Computed values

* Sb-doped 2H-MoTe2 (P63/mmc) with 2.08% of Te sites substituted (5.4×10²⁰ cm⁻³), bulk layered material, ordered neutral dopants, lattice constants fixed at pristine r2SCAN+rVV10 values, SOC neglected: TASK on r2SCAN+rVV10 geometries (remark: not checked against measurements) K conduction valley energy referenced to the CBM in the undoped host 0.027 eV, doped-minus-undoped energy of the conduction valley at K relative to the conduction band edge 0.000 eV, depth of the valence valley at K below the valence band edge in the undoped host 0.038 eV, change on doping in the depth of the valence valley at K below the valence band edge 0.011 eV
* Se-doped 2H-MoTe2 (P63/mmc) with 2.08% of Te sites substituted (5.4×10²⁰ cm⁻³), bulk layered material, ordered neutral dopants, lattice constants fixed at pristine r2SCAN+rVV10 values, SOC neglected: r2SCAN on r2SCAN+rVV10 geometries (remark: not checked against measurements) K conduction valley energy referenced to the CBM in the undoped host 0.139 eV, doped-minus-undoped energy of the conduction valley at K relative to the conduction band edge -0.018 eV, depth of the valence valley at K below the valence band edge in the undoped host 0.071 eV, change on doping in the depth of the valence valley at K below the valence band edge 0.014 eV